Simulation summary

VSnTiS6 (#8) was studied in r²SCAN+D3(BJ), where its density equals 3.789 g/cm³, its mean distance to the nearest neighbour equals 2.404 Å, its lattice constant a equals 13.00 Å, its lattice constant b equals 3.454 Å, its lattice constant c equals 8.285 Å and its β of the conventional cell equals 105.1 °.

Mn2IrCo2PdGa2 (#99) was studied in r²SCAN, where its density equals 10.42 g/cm³ and its mean distance to the nearest neighbour equals 2.567 Å.

Pb2ZnO2Cl2 (#12) was studied in r²SCAN+rVV10, where its density equals 6.982 g/cm³, its mean distance to the nearest neighbour equals 2.247 Å, its lattice constant a equals 11.50 Å, its lattice constant b equals 3.790 Å, its lattice constant c equals 7.490 Å and its β of the conventional cell equals 121.9 °.

ZrSi5CGe5 (#156) was studied in r²SCAN, where its density equals 4.212 g/cm³, its mean distance to the nearest neighbour equals 2.283 Å, its lattice constant a equals 3.670 Å, its lattice constant c equals 20.51 Å and its mean distance from the Zr site to its 4 nearest neighbours equals 2.853 Å.

Within GGA-PBEsol, CoPt7 (I4/mmm) is found to have a density of 20.33 g/cm³, a mean distance to the nearest neighbour of 2.702 Å, a lattice constant a of 3.869 Å, a lattice constant c of 15.54 Å and a mean distance from the Pt site to its 12 nearest neighbours of 2.745 Å.

SnSe2 (#166) was studied in r²SCAN+rVV10, where its density equals 5.766 g/cm³, its mean distance to the nearest neighbour equals 2.715 Å, its lattice constant a equals 3.830 Å, its lattice constant c equals 37.64 Å and its mean distance from the Sn site to its 6 nearest neighbours equals 2.716 Å. In experiments on SnSe2 (trigonal, P-3m1), the density is 6.01 g/cm³.

Within HSE, MgZnSSe (R3m) is found to have a density of 3.634 g/cm³, a mean distance to the nearest neighbour of 2.429 Å, a lattice constant a of 4.008 Å, a lattice constant c of 59.33 Å and a mean distance from the Mg site to its 4 nearest neighbours of 2.491 Å.

Ni3B (I-42m) was studied in GGA-PBEsol, where its density equals 8.615 g/cm³, its mean distance to the nearest neighbour equals 2.072 Å, its lattice constant a equals 8.323 Å, its lattice constant c equals 4.160 Å and its mean distance from the Ni site to its first shell of neighbours equals 2.434 Å. Measurements on Ni3B (Pnma) find a density of 8.17 g/cm³ (298 K).

Ga3Sc4BN8 (#156) was studied in r²SCAN, where its density equals 4.301 g/cm³, its mean distance to the nearest neighbour equals 1.929 Å, its lattice constant a equals 3.293 Å, its lattice constant c equals 21.05 Å and its mean distance from the Sc site to its 4 nearest neighbours equals 2.063 Å.

Within rev-vdW-DF2, H2ZnF4 (#12) is found to have a density of 3.603 g/cm³, a mean distance to the nearest neighbour of 1.262 Å, a lattice constant a of 9.566 Å, a lattice constant b of 4.347 Å, a lattice constant c of 3.211 Å and a β of the conventional cell of 98.10 °.

Within HSE, Rb2PbSe2 (#72) is found to have a density of 4.389 g/cm³, a mean distance to the nearest neighbour of 3.150 Å, a lattice constant a of 8.138 Å, a lattice constant b of 13.66 Å, a lattice constant c of 7.294 Å and a mean distance from the Se site to its 2 nearest neighbours of 2.967 Å.

Within r²SCAN, CsKCd2As2 (#156) is found to have a density of 4.236 g/cm³, a mean distance to the nearest neighbour of 2.944 Å, a lattice constant a of 4.558 Å, a lattice constant c of 11.91 Å and a mean distance from the Cd site to its 3 nearest neighbours of 2.649 Å.